Simulation summary

Crystal; System; Method; Remark; Vacuum level with the adsorbate relative to that of the adsorbate-free surface [eV]
clean monoclinic HfO2(-111) slab; "adsorbed product of the step SiCl3* → SiCl2* + Cl* (earlier: Si2Cl6 dissociates at its bond to SiCl3; SiCl3 = trichlorosilyl), surface coverage 0.76 nm⁻²"; r²SCAN on r²SCAN+rVV10 geometries; the product may have lower forms; 0.58